{"compound": "cubic InP (indium phosphide)", "space_group": "No. 216", "system": "under (001)[110] shear, all other stress components relaxed", "method": "PBEsol", "remark": "the same calculation in r2SCAN missed its lab check", "theoretical strength in shear τth (first local maximum of the Cauchy stress) [GPa]": 8.96}
{"compound": "W", "space_group": "Im-3m", "system": "in shear on (110) along [1-11], other stresses relaxed", "method": "r2SCAN", "remark": "this method missed its lab check", "theoretical strength in shear τth (first local maximum of the Cauchy stress) [GPa]": 19.0, "theoretical strength as a fraction of the shear modulus (τth/μ)": 0.109}
{"compound": "AlN (aluminum nitride)", "space_group": "No. 186", "system": "periodically ordered alloy containing 1 Ca_Al per 8 Al lattice sites, wurtzite structure, neutral Al7CaN8 cell of symmetry Cm, in shear on (10-10) along [-12-10], other stresses relaxed", "method": "RPBE", "remark": "not checked against measurements; the structure may change to another form before the highest stress; the cell distorts with no load, and only one orientation of that was followed; earlier instabilities weren't tested", "theoretical strength in shear τth (first local maximum of the Cauchy stress) [GPa]": 11.3, "engineering shear strain γm corresponding to the stress maximum [%]": 21, "change in ideal shear strength relative to the pure host [%]": -37.0}
{"compound": "cubic BAs", "space_group": "No. 216", "system": "under (111)[-1-12] shear, all other stress components relaxed", "method": "RPBE", "remark": "the same calculation in r2SCAN missed its lab check", "theoretical strength in shear τth (first local maximum of the Cauchy stress) [GPa]": 26.2}